Within HISS, N-for-O substitution near the interface of a-SiO2 capping a-InGaZnO4 (model 2) (3.5 Å from interface 1 on the amorphous InGaZnO4 side) (remark: one site in one model; one charge is only metastable; the glass itself may hold the carrier; includes a wider rearrangement of the stack; an unsure charge correction; the same calculation in HSE06 missed its lab check) is found to have a transition level above valence band of amorphous InGaZnO4 (+4/+3) of 3.69 eV.